Calculated properties

non-crystalline Ga-Zn oxide of metal composition Ga:Zn = 2:1, O atom (neighbours Ga at 1.81 Å (which has 4 O), Ga at 1.87 Å (5 O), Zn at 2.13 Å (4 O); 2.39 Å from the defect) at interstitial H (charge 0; as H on metal; nearest metals Zn at 1.8 Å, Zn at 1.9 Å, Zn at 2.8 Å, Zn at 3.1 Å and Ga at 3.3 Å)
functional: LAK on r²SCAN geometries
remark: a learned potential made the glass; this form is never the stable one in HSE06
net s spin on the atom (in its PAW sphere): 0.004 electrons
net p spin on the atom (in its PAW sphere): 0.051 electrons

amorphous Ga-Zn oxide (Ga:Zn = 1:1), Ga atom (neighbours O at 1.82, 1.83, 1.88 and 1.88 Å; nearest metal Ga at 3.01 Å; 4.22 Å from the defect) at an O vacancy (charge +1; the missing O was bonded to 2 Ga and 2 Zn; nearest metals Ga at 1.9 Å, Zn at 1.9 Å, Zn at 2.5 Å, Zn at 3.0 Å and Ga at 3.1 Å)
functional: DFT (r2SCAN)
remark: a learned potential made the glass; this form is never the stable one in HSE06
net s spin on the atom (in its PAW sphere): 0.005 electrons
net p spin on the atom (in its PAW sphere): 0.005 electrons
net d spin on the atom (in its PAW sphere): 0.002 electrons

InGaZnO4 with an amorphous structure, O atom (neighbours Ga at 1.93 Å (which has 5 O), Ga at 2.09 Å (5 O), In at 2.14 Å (5 O); H at 1.77 Å; 1.78 Å from the defect) at an O vacancy holding one H (charge 0; as H on metal; the missing O was bonded to 1 In, 1 Ga and 1 Zn; nearest metals Ga at 1.6 Å, In at 1.8 Å, Ga at 2.6 Å, Ga at 3.5 Å and Ga at 3.6 Å)
functional: LAK on r²SCAN geometries
remark: a learned potential made the glass; the structure isn't a minimum in HSE06; this form is never the stable one in HSE06
net s spin on the atom (in its PAW sphere): 0.004 electrons
net p spin on the atom (in its PAW sphere): 0.054 electrons

amorphous In-Ga oxide (In:Ga = 1:5), H atom (neighbours Ga at 2.06 Å (which has 4 O); nearest O at 2.21 and 2.46 Å; H at 2.20 Å) with the most spin in its sphere at an O vacancy holding two H (charge +1; as two H on metals; the missing O was bonded to 1 In and 3 Ga; nearest metals Ga at 2.1 Å, Ga at 2.3 Å, In at 2.3 Å, Ga at 2.9 Å and In at 3.6 Å)
functional: LAK on r²SCAN geometries
remark: a learned potential made the glass; the structure isn't a minimum in HSE06; this form is never the stable one in HSE06
net s spin on the atom (in its PAW sphere): 0.315 electrons

a-In–Ga–Zn–O with cation ratio In:Ga:Zn = 2:1:2, In atom (neighbours O at 2.06, 2.07, 2.13 and 2.13 Å; nearest metal Zn at 3.14 Å; 1.91 Å from the defect) at an O vacancy (charge +1; the missing O was bonded to 1 In, 1 Ga and 1 Zn; nearest metals Zn at 1.8 Å, In at 1.9 Å, Ga at 2.4 Å, Zn at 3.0 Å and In at 3.3 Å)
functional: DFT (r2SCAN)
remark: a learned potential made the glass; this form is never the stable one in HSE06
net s spin on the atom (in its PAW sphere): 0.030 electrons
net p spin on the atom (in its PAW sphere): 0.030 electrons
net d spin on the atom (in its PAW sphere): 0.017 electrons

non-crystalline In-Zn oxide of metal composition In:Zn = 1:5, H atom (neighbours Zn at 1.71 Å (which has 3 O), Zn at 1.82 Å (4 O), Zn at 2.12 Å (4 O); nearest O at 2.51 and 2.62 Å) at interstitial H (charge 0; as H on metal; nearest metals Zn at 1.7 Å, Zn at 1.8 Å, Zn at 2.1 Å, Zn at 3.0 Å and Zn at 3.1 Å)
functional: HSE06 on r²SCAN geometries
remark: a learned potential made the glass; the structure isn't a minimum in HSE06; this form is never the stable one in HSE06
net s spin on the atom (in its PAW sphere): 0.157 electrons

a-In–Ga–Zn–O with cation ratio In:Ga:Zn = 4:2:3, O atom (neighbours In at 2.11 Å (which has 5 O), In at 2.11 Å (6 O), In at 2.14 Å (4 O); 2.98 Å from the defect) at an O vacancy (charge +1; the missing O was bonded to 3 In; nearest metals In at 1.9 Å, In at 2.2 Å, In at 2.3 Å, Ga at 3.0 Å and Zn at 3.1 Å)
functional: DFT (r2SCAN)
remark: a learned potential made the glass; it may ionize in a larger cell; this form is never the stable one in HSE06
net s spin on the atom (in its PAW sphere): 0.006 electrons
net p spin on the atom (in its PAW sphere): 0.049 electrons

non-crystalline In-Zn oxide of metal composition In:Zn = 1:3, O atom (neighbours Zn at 1.94 Å (which has 4 O), Zn at 1.98 Å (4 O), Zn at 2.08 Å (4 O), In at 2.13 Å (3 O); 4.25 Å from the defect) at an O vacancy holding one H (charge 0; as H on metal; the missing O was bonded to 2 In and 2 Zn; nearest metals Zn at 2.0 Å, In at 2.1 Å, In at 2.4 Å, Zn at 3.0 Å and Zn at 3.1 Å)
functional: LAK on r²SCAN geometries
remark: a learned potential made the glass; this form is never the stable one in HSE06
net s spin on the atom (in its PAW sphere): 0.005 electrons
net p spin on the atom (in its PAW sphere): 0.065 electrons

a-In–Ga–Zn–O with cation ratio In:Ga:Zn = 1:2:1, H atom (neighbours Zn at 1.78 Å (which has 4 O); nearest O at 2.42 and 2.43 Å) with the most spin in its sphere at interstitial H (charge 0; as H on metal; nearest metals Zn at 1.8 Å, Ga at 2.5 Å, Ga at 2.9 Å, Ga at 3.0 Å and Ga at 3.1 Å)
functional: DFT (r2SCAN)
remark: a learned potential made the glass; this form is never the stable one in HSE06
net s spin on the atom (in its PAW sphere): 0.292 electrons

non-crystalline Ga-Zn oxide of metal composition Ga:Zn = 5:1, H atom (neighbours Ga at 1.57 Å (which has 3 O), Zn at 1.96 Å (3 O); nearest O at 2.47 and 2.67 Å; H at 2.12 Å) at an O vacancy holding two H (charge +1; as two H on metals; the missing O was bonded to 2 Ga and 2 Zn; nearest metals Ga at 2.0 Å, Zn at 2.0 Å, Zn at 2.3 Å, Ga at 2.4 Å and Ga at 3.3 Å)
functional: LAK on r²SCAN geometries
remark: a learned potential made the glass; this form is never the stable one in HSE06
net s spin on the atom (in its PAW sphere): 0.018 electrons

a-In–Ga–Zn–O with cation ratio In:Ga:Zn = 3:1:1, In atom (neighbours O at 2.20, 2.22, 2.26, 2.28, 2.29, 2.30 and 2.50 Å; nearest metal In at 3.10 Å; 4.39 Å from the defect) at an O vacancy (charge +1; the missing O was bonded to 3 In; nearest metals In at 2.0 Å, In at 2.1 Å, In at 2.3 Å, In at 3.3 Å and Ga at 3.6 Å)
functional: LAK on r²SCAN geometries
remark: a learned potential made the glass; it may ionize in a larger cell; this form is never the stable one in HSE06
net s spin on the atom (in its PAW sphere): 0.005 electrons
net p spin on the atom (in its PAW sphere): 0.000 electrons
net d spin on the atom (in its PAW sphere): 0.000 electrons

a-In–Ga–Zn–O with cation ratio In:Ga:Zn = 2:2:1, Ga atom (neighbours O at 1.82, 1.83, 1.88 and 1.92 Å; nearest metal Ga at 3.08 Å; 2.44 Å from the defect) at interstitial H (charge 0; as H on metal; nearest metals In at 2.3 Å, Ga at 2.3 Å, In at 2.4 Å, Ga at 2.4 Å and Ga at 2.9 Å)
functional: HSE06 on r²SCAN geometries
remark: a learned potential made the glass; this form is never the stable one in HSE06
net s spin on the atom (in its PAW sphere): -0.003 electrons
net p spin on the atom (in its PAW sphere): -0.004 electrons
net d spin on the atom (in its PAW sphere): -0.001 electrons

a-In–Ga–Zn–O with cation ratio In:Ga:Zn = 1:4:1, Ga atom (neighbours O at 1.79, 1.85, 1.87 and 2.00 Å; nearest metal Ga at 2.91 Å; 3.93 Å from the defect) at an O vacancy (charge +1; the missing O was bonded to 3 Ga; nearest metals Ga at 1.7 Å, Ga at 1.9 Å, Ga at 2.6 Å, Zn at 3.4 Å and Ga at 3.4 Å)
functional: HSE06 on r²SCAN geometries
remark: a learned potential made the glass; this form is never the stable one in HSE06
net s spin on the atom (in its PAW sphere): -0.001 electrons
net p spin on the atom (in its PAW sphere): -0.002 electrons
net d spin on the atom (in its PAW sphere): 0.002 electrons

a-In–Ga–Zn–O with cation ratio In:Ga:Zn = 5:1:6, H atom (neighbours Zn at 1.77 Å (which has 3 O), Zn at 1.78 Å (5 O), Zn at 1.80 Å (5 O); nearest O at 2.40 and 2.46 Å) at interstitial H (charge 0; as H on metal; nearest metals Zn at 1.8 Å, Zn at 1.8 Å, Zn at 1.8 Å, In at 2.9 Å and Zn at 3.3 Å)
functional: LAK on r²SCAN geometries
remark: a learned potential made the glass; the structure isn't a minimum in HSE06; this form is never the stable one in HSE06
net s spin on the atom (in its PAW sphere): 0.105 electrons

non-crystalline In-Zn oxide of metal composition In:Zn = 1:2, Zn atom (neighbours O at 1.95, 1.96, 1.98 and 2.04 Å; nearest metal Zn at 2.74 Å; 3.92 Å from the defect) at an O vacancy holding one H (charge 0; as H on metal; the missing O was bonded to 4 Zn; nearest metals Zn at 1.7 Å, Zn at 1.8 Å, Zn at 2.3 Å, Zn at 3.2 Å and Zn at 3.4 Å)
functional: HSE06 on r²SCAN geometries
remark: a learned potential made the glass; this form is never the stable one in HSE06
net s spin on the atom (in its PAW sphere): 0.000 electrons
net p spin on the atom (in its PAW sphere): 0.002 electrons
net d spin on the atom (in its PAW sphere): 0.009 electrons

amorphous In-Ga-Zn oxide (In:Ga:Zn = 1:1:2), Zn atom (neighbours O at 1.95, 1.98, 2.04 and 2.10 Å; nearest metal Zn at 2.85 Å; 3.1 Å from the defect) at an O vacancy holding one H (charge 0; as H on metal; the missing O was bonded to 1 In and 2 Zn; nearest metals In at 1.6 Å, Zn at 2.2 Å, Zn at 2.4 Å, Zn at 3.1 Å and Ga at 3.4 Å)
functional: HSE06 on r²SCAN geometries
remark: a learned potential made the glass; it may ionize in a larger cell; this form is never the stable one in HSE06
net s spin on the atom (in its PAW sphere): 0.001 electrons
net p spin on the atom (in its PAW sphere): 0.000 electrons
net d spin on the atom (in its PAW sphere): 0.000 electrons

amorphous In-Ga-Zn oxide (In:Ga:Zn = 1:1:4), Zn atom (neighbours O at 1.84, 1.98 and 2.02 Å; nearest metal Ga at 2.76 Å; 1.71 Å from the defect) at an O vacancy (charge +1; the missing O was bonded to 1 Ga and 3 Zn; nearest metals Ga at 1.7 Å, Zn at 1.7 Å, Zn at 2.2 Å, Zn at 2.6 Å and Zn at 2.9 Å)
functional: DFT (r2SCAN)
remark: a learned potential made the glass; this form is never the stable one in HSE06
net s spin on the atom (in its PAW sphere): 0.001 electrons
net p spin on the atom (in its PAW sphere): 0.026 electrons
net d spin on the atom (in its PAW sphere): 0.031 electrons

a-In–Ga–Zn–O with cation ratio In:Ga:Zn = 1:3:6, In atom (neighbours O at 2.08, 2.10, 2.19, 2.23, 2.25 and 2.30 Å; nearest metal Ga at 3.02 Å; 5.0 Å from the defect) at an O vacancy (charge +1; the missing O was bonded to 1 Ga and 2 Zn; nearest metals Zn at 1.7 Å, Ga at 1.7 Å, Zn at 2.3 Å, Zn at 2.6 Å and Ga at 3.3 Å)
functional: DFT (r2SCAN)
remark: a learned potential made the glass; this form is never the stable one in HSE06
net s spin on the atom (in its PAW sphere): 0.001 electrons
net p spin on the atom (in its PAW sphere): 0.001 electrons
net d spin on the atom (in its PAW sphere): 0.000 electrons

non-crystalline Ga-Zn oxide of metal composition Ga:Zn = 1:5, Ga atom (neighbours O at 1.83, 1.86, 1.87 and 1.97 Å; nearest metal Zn at 2.99 Å; 4.58 Å from the defect) at an O vacancy (charge +1; the missing O was bonded to 1 Ga and 2 Zn; nearest metals Ga at 1.8 Å, Zn at 1.8 Å, Zn at 1.8 Å, Zn at 3.1 Å and Zn at 3.4 Å)
functional: DFT (r2SCAN)
remark: a learned potential made the glass; this form is never the stable one in HSE06
net s spin on the atom (in its PAW sphere): 0.006 electrons
net p spin on the atom (in its PAW sphere): 0.006 electrons
net d spin on the atom (in its PAW sphere): 0.001 electrons

amorphous In-Ga-Zn oxide (In:Ga:Zn = 3:2:1), O atom (neighbours Ga at 1.90 Å (which has 4 O), In at 2.14 Å (5 O), In at 2.19 Å (6 O); 3.43 Å from the defect) at an O vacancy (charge +1; the missing O was bonded to 1 In, 1 Ga and 2 Zn; nearest metals Ga at 1.9 Å, Zn at 2.2 Å, Zn at 2.2 Å, In at 2.4 Å and In at 3.5 Å)
functional: LAK on r²SCAN geometries
remark: a learned potential made the glass; it may ionize in a larger cell; this form is never the stable one in HSE06
net s spin on the atom (in its PAW sphere): 0.008 electrons
net p spin on the atom (in its PAW sphere): 0.076 electrons